DFT-LDA predicts that Ba2BiAs5 (space group Cm) (remark: doubtful: it includes the strain energy of another functional's geometry) has a mixing energy relative to BaAs3 and BaBi3 in the C2/m structure of 13.74 meV/atom.